LiHgI₃ (Cmc2₁, #36) was studied in HSE06+D3, where its maximum phonon frequency ω_max at Γ (HSE06, no NAC) equals 239 cm-1, its absolute Raman efficiency of the dominant line above 50 cm⁻¹ at the HSE06 level equals 1614.5 10⁻⁹ per cm and steradian, its HSE06 area fraction of the strongest peak in the Raman spectrum equals 48 %, its HSE06 Raman efficiency summed over all non-longitudinal modes above 50 cm⁻¹ equals 3379.7 10⁻⁹ per cm and steradian and its frequency of the highest-intensity Raman-active mode at the HSE06 level equals 121 cm-1. ZrGeO3 (R-3) was studied in HSE06+D3, where its maximum phonon frequency ω_max at Γ (HSE06, no NAC) equals 687 cm-1, its relative contribution of the most intense peak to the total infrared intensity at the HSE06 level equals 37 %, its IR intensity of the strongest mode (HSE06) equals 2301 km/mol per formula unit and its volume-normalised total infrared band strength at the HSE06 level equals 82.74 km/mol per Å³.